Simulation summary

Task: estimate the r2SCAN-D4/SMD//B3LYP-D4 result for the aqueous Sn(OH)-OSnOH + OH⁻ reaction (Sn–O cleavage, SnO cluster model) (extra explicit H2O: 3, etchant: 1 mol/L, reaction type: hydrolysis) (remark: this method missed its lab check; no saddle was found, so a constrained structure stands in for it; includes the metal's uptake of water; the metal may hold too few waters; forms with a further bridge, which can be much lower, were left out).
Answer: free energy barrier to Sn–O bond breaking measured from the isolated reactants at 25 °C -78.4 kJ/mol